Calculated properties

crystal  space group  case  functional  remark  result
reaction Rh(cyclo[CH2CH2CHCHCH2CHCHCH])(EtCp)* → Rh(EtCp)* + cyclo[CH2CH2CHCHCH2CHCHCH]* on Rh(111)  -  -  harmonic transition-state theory on r2SCAN+rVV10//rev-vdW-DF2  the same calculation in rev-vdW-DF2 missed its lab check on barriers; an adsorbate's ring lies on the surface, and has nearly left its metal; DFT didn't follow the whole path; the slab's lower magnetic state isn't used  log10 of the forward rate constant in s⁻¹ (200 °C) 1.8; log10 of the forward rate constant in s⁻¹ (300 °C) 3.7; log10 of the forward rate constant in s⁻¹ (400 °C) 5.1
α-Al<sub>2</sub>O<sub>3</sub>  #167  Mo<sub>i</sub> center, charge +1, spin 1/2, about Ci symmetry, nucleus: O with 4 Al at 1.87 to 2.17 Å and 1 Mo at 2.12 Å, 2.12 Å from the atom with the most spin, mean of 2 alike  r2SCAN on HSE06 geometries  -  quadrupole coupling eQVzz/h of ¹⁷O -1.13 MHz; net spin on the atom (in its Voronoi cell) 0.045 electrons
fluorinated (110) surface of rutile TiO<sub>2</sub> with 5.2 terminal and 5.2 bridging F atoms per nm²  -  O atom (bonded to H and C, and to Ti of the surface; donating an H bond to F) of intact adsorbed MeOH, surface coverage 0.87 nm⁻²  HSE06 ΔSCF on r2SCAN+rVV10 geometries  its lab check passed, but had no case like this; one of several forms of this termination; the surface is metastable, as it has a lower form  core-level O 1s binding energy (from the vacuum level of the adsorbate-free surface, calibrated to one measured line) 539.73 eV; core-level O 1s binding-energy shift (relative to the substrate's own line) 2.50 eV
AlN(10-10) slab with a single H adsorbed on every top-layer N and a single NH<sub>2</sub> on every top-layer Al  -  band of the symmetric Hf-N stretch of NH2 bonded to Hf (one mode per cell) at the reacting site after the step N-H* + N-Hf(NH2)3* → (N)2Hf(NH2)2* + NH3 (earlier: HfCl4 binds at N-H and loses Cl as HCl, then NH3 replaces the grafted group's Cl with NH2, releasing HCl (three times)), cell area 0.9 nm²  r2SCAN+rVV10  the product may have lower forms; less sure, as it couples to atoms that were held  share of the named motion in the band 54 %
α-cristobalite SiO<sub>2</sub>(101) surface with 4.9 single silanol groups per nm²  -  band of the Si-O stretch of O bonded to Hf and Si (mixed with the Hf-O stretch of O bonded to Hf and Si; one mode per cell) at the reacting site after the step O-Hf(NEtMe)(OH)2* + H2O → O-Hf(OH)3* + HNEtMe (earlier: Hf(NEtMe)4 binds at O-H and loses NEtMe as HNEtMe, then H2O replaces the grafted group's NEtMe with OH, releasing HNEtMe (twice)), cell area 1.6 nm²  rev-vdW-DF2  such values missed their lab check in r2SCAN+rVV10; the product may have lower forms  harmonic wavenumber 1016 cm-1
gaseous Pt(CO)2  -  name: dicarbonylplatinum  G0W0@ωB97X-D3(BJ)//ωB97X-D3(BJ)  not checked against measurements  binding energy of occupied level 7 (counted from the highest, with levels of like energy grouped) 19.6 eV; binding energy of occupied level 8 (counted from the highest, with levels of like energy grouped) 20.1 eV; binding energy of occupied level 9 (counted from the highest, with levels of like energy grouped) 35.8 eV
HfZrO<sub>4</sub>  #7  Au<sub>Hf</sub> center, spin magnetic moments of 1 and 0 μB in charge states -2 and -3, respectively  r2SCAN meta-GGA  it has rearranged away from the named sites; the host also self-traps holes; such energies were too low in their lab check  vertical emission energy if radiative (hole capture at charge -3) 1.05 eV; vertical photoionization energy (hole release from charge -2) 3.92 eV
reaction SiH<sub>4</sub>* + F* → SiH<sub>3</sub>* + HF* on Ru(0001) precovered with 11.8 F per nm²  -  surface cell area 1.02 nm²  optB88-vdW//rev-vdW-DF2  the same calculation in rev-vdW-DF2 missed its lab check on clean surfaces' barriers; the barrier may be too high, as the path starts above the reactants' lowest state; only an estimate, as no saddle converged  activation barrier from the separately adsorbed reactants 1.50 eV
bare (110)-oriented Mo  -  band of the symmetric Mo-C stretch of CH3 bonded to three Mo (one mode per cell) at the reacting site after the step Pt(MeCp)Me3 → Pt(MeCp)Me2* + Me*, cell area 1.1 nm²  rev-vdW-DF2  other bonds also changed, which the equation doesn't show; the product may have lower forms  mean length of the stretching bonds 2.375 Å
Co  #194  shear plane (0001), shear direction [1-100], isotropic tension held at 2 GPa, remaining stresses relaxed, with the hydrostatically expanded crystal as the stress and strain reference  r2SCAN meta-GGA  -  true shear stress (at 7.9% shear strain) 3.52 GPa; true shear stress (at 8.8% shear strain) 3.56 GPa; true shear stress (at 9.2% shear strain) 3.55 GPa; true shear stress (at 9.6% shear strain) 3.43 GPa
perovskite-type SrTiO<sub>3</sub> in which barium replaces 4 of the strontium atoms and hafnium replaces 4 of the titanium atoms in 8 formula units  -  single special quasi-random cell, stress-free bulk, Cc, pseudocubic a ≤ b ≤ c, single domain, 0 K, fixed strain  DFT-LDA  the same calculation in r2SCAN+rVV10 missed its lab check; the cell is polar, so this may be a frozen ferroelectric's response; omits the quantum motion that keeps real SrTiO3 non-polar  mean static permittivity 53.7; static permittivity along a 62.3; static permittivity along b 49.4; static permittivity along c 49.4
wurtzite GaN  -  nearest-neighbor Sc<sub>Ga</sub>–F<sub>i</sub> pair, charge 0, spin 1/2, about Cs symmetry, nucleus: Ga with 4 N at 1.89 to 1.96 Å, 1.89 Å from the atom with the most spin  PBEsol on HSE06 geometries  this charge is never the stable one; the isotropic part lacks core polarization  isotropic ⁶⁹Ga hyperfine coupling a -84.5 MHz; axial ⁶⁹Ga hyperfine coupling b (A∥ = a + 2b) 2.60 MHz
Cu(100) (clean surface)  -  ordered monolayer of the alkyne C8H6 (R-C≡CH → RCC* + ½ H2, R = phenyl)  rev-vdW-DF2  this kind of calculation missed its lab check  packing density with the lowest energy per molecule (out of 3.94, 4.51 and 5.26) 3.94 molecules/nm²
amorphous indium gallium zinc oxide with an atomic ratio of In:Ga:Zn = 1:3:6  -  O atom (bonded to 1 Ga and 3 Zn; 3.46 Å from the defect) at an O vacancy holding one H (charge +1; as H on metal; the missing O was bonded to 2 Ga and 2 Zn; nearest metals Zn at 1.8 Å, Ga at 1.9 Å, Ga at 2.4 Å, Zn at 2.4 Å and Ga at 3.5 Å)  r2SCAN meta-GGA  such values missed their lab check; a learned potential made the glass  quadrupole coupling C_Q of ¹⁷O 3.04 MHz; field-gradient asymmetry η 0.55
monoclinic ZrO<sub>2</sub>  -  Ni<sub>Zr</sub> center, spin magnetic moments of 1 and 2 μB in charge states -1 and -2, respectively  HSE06 hybrid DFT  such energies were too low in their lab check  vertical emission energy if radiative (electron capture at charge -1) 2.62 eV; vertical photoionization energy (electron release from charge -2) 4.95 eV
SiC (polytype 4H, P63mc) with 3.8×10²⁰ cm⁻³ of Bi impurities at 0.781% occupancy of the C sublattice  -  neutral dopants periodically arranged on hexagonal sites (4 Si neighbors, symmetry 3m), undoped lattice constants from r2SCAN, SOC omitted  TASK on r2SCAN geometries  not checked against measurements; another form is close in energy, and other methods may prefer it; its carriers are neither clearly free nor bound  theoretical mean energy of the lowest minority-spin impurity band in the gap (above the valence band edge) 0.22 eV; theoretical bottom of the lowest minority-spin impurity band in the gap (above the valence band edge) 0.11 eV; theoretical top of the lowest minority-spin impurity band in the gap (above the valence band edge) 0.66 eV; filling of the lowest minority-spin impurity band in the gap 100 %; share on Bi of the lowest minority-spin impurity band in the gap 27 %; share on Bi's neighbors of the lowest minority-spin impurity band in the gap 13 %
TiSi  #62  I diffusing interstitially, in its stable configuration I displaces Si and occupies its site, along [100], where diffusion is fastest  r2SCAN + harmonic transition-state theory  not checked against measurements; the lowest interstitial has a host atom off its site, which may take a high barrier to reach; in the undisturbed crystal it would dissolve less, bind to vacancies much more strongly and perhaps move faster; the small cell strains the interstitial, raising its energy; the small cell strains the saddle, raising its energy; one saddle of the network is mostly a move of host atoms, with an assumed prefactor; most of the impurity would be trapped at vacancies, so a measured diffusivity would be lower  log10 of the diffusivity in m²/s (100 °C) -34.5; log10 of the diffusivity in m²/s (400 °C) -22.0; log10 of the diffusivity in m²/s (800 °C) -16.4; activation energy of diffusion (Arrhenius slope at 400 °C) 2.06 eV; log10 of the diffusion prefactor D0 in m²/s (400 °C) -6.7
4H-SiC  #186  nearest-neighbor Be<sub>Si</sub>–Cl<sub>C</sub> pair, hexagonal (h) C site and quasicubic (k) Si site, spin moment 0 μB (q = +1) and 1 μB (q = 0), metastable at q = +1  HSE06 + one-dimensional multiphonon theory  depends on the cell's size; from an extrapolated curve; near or past the s-wave limit, so it only shows fast capture; such values missed their lab check badly, and real capture can be far faster  direct multiphonon capture cross-section at 300 K (electron capture at charge +1) 1.5e-13 cm²; direct multiphonon capture cross-section at 150 K (electron capture at charge +1) 2.9e-13 cm²; direct multiphonon capture cross-section at 450 K (electron capture at charge +1) 1.1e-13 cm²; direct multiphonon capture coefficient at 300 K (electron capture at charge +1) 3e-06 cm³/s; activation energy of the capture cross-section near 300 K (electron capture at charge +1) -0.02 eV
hydroxylated rutile SnO2(110), with 4.7 terminal OH and 4.7 bridging OH per nm²  -  reaction O-H* + InMe2(dmp) → O-InMe(dmp)* + CH4 (first ligand exchange; dmp = 3-dimethylaminopropyl), 1.29 nm² cell  RPBE//r2SCAN+rVV10  not checked against measurements; other bonds change too; sensitive to the slab's thickness  reaction energy (from the separated reactants to the separated products) -0.69 eV; reaction energy (from the separated reactants to the adsorbed products, before desorption) -0.62 eV; desorption energy of the gaseous product -0.07 eV
Ti at the Σ9 (114)[1-10] symmetric tilt grain boundary in bcc W  -  one solute atom per 0.85 nm²  r2SCAN meta-GGA  this method missed its lab check  segregation energy from a substitutional site in bulk W (negative if bound) (most stable site) -0.48 eV
C_Si at the coincidence-site interface between C54 TiSi<sub>2</sub>(001) and Ru(0001)  -  solute areal density 1/(0.79 nm²), lattice-matched with 1:3 surface cells at a relative rotation of 29.9°, Ru lattice strained 2% and 1.4%, lattice parameters ordered a < b < c  r2SCAN meta-GGA  not checked against measurements; an idealized interface, with no sites tried inside the Ru; the solute relaxes over 1 Å off that site  segregation energy from its most stable form, off the lattice sites beside an empty Si site, in bulk TiSi2 (negative if bound) (most stable site) -0.54 eV
reaction MoH2Cp2* → MoH2(Cp)* + (Cp)* on Si-terminated tetragonal MoSi2(112) precovered with 19.4 Mo per nm²  -  surface cell area 1.65 nm²  rev-vdW-DF2  the surface itself rearranges; DFT didn't follow the whole path  Mo-C distance in the transition state (breaking bond) 2.90 Å; magnitude of the transition state's imaginary frequency (rigid slab) 97 cm-1; net Bader charge on the adsorbate in the transition state -1.96 e; zero-point correction to the forward barrier -0.05 eV
GeO2 on Ge(001)  -  Ge dangling bond (backed by three Ge) (charge -1; 1.3 Å into the Ge from the interface; nearest its centre are Ge at 0.0 Å, Ge at 2.5 Å and Ge at 2.5 Å) in a stack  PBEsol on HSE06 geometries  atoms' shifts narrowly missed their lab check; one small model of the interface  initial-state Ge 2p binding-energy shift caused by the defect (mean over 2 atoms 3.7 Å from the defect's centre) -0.27 eV; initial-state O 1s binding-energy shift caused by the defect (one atom 3.8 Å from the defect's centre) -0.43 eV; initial-state Ge 2p binding-energy shift caused by the defect (mean over 2 atoms 3.9 Å from the defect's centre, the lower in value of 2 sorts there) -0.28 eV; initial-state Ge 2p binding-energy shift caused by the defect (mean over 2 atoms 3.9 Å from the defect's centre, the higher in value of 2 sorts there) -0.17 eV; initial-state Ge 2p binding-energy shift caused by the defect (one atom 4.0 Å from the defect's centre) -0.19 eV; initial-state O 1s binding-energy shift caused by the defect (one atom 4.1 Å from the defect's centre) -0.22 eV
MgZnSe<sub>2</sub>  #115  Pd<sub>i</sub> center, atomically ordered alloy  HSE06 hybrid DFT  a lower state may be missing; less sure for a partly filled d or f shell; the host's gap may be too narrow; this method missed its lab check  transition level above valence band (+1/0) 0.80 eV; transition level below conduction band (+1/0) 2.14 eV